| crystal | symmetry | case | method | height of Cu's acceptor level above the valence-band top [eV] | defect's deepest level, from the nearer band edge [eV] |
|---|---|---|---|---|---|
| ZnGaPS | Pmn21 | Cu on Zn's site | r²SCAN, against HSE06's band edges | 0.73 | 0.73 |
| ZnAlPS | Pmn21 | Cu on Zn's site | r²SCAN, against HSE06's band edges | 0.95 | 0.95 |
| ZnAlAsS | Pmn21 | copper-for-zinc substitution | r²SCAN, against HSE06's band edges | 0.70 | 0.70 |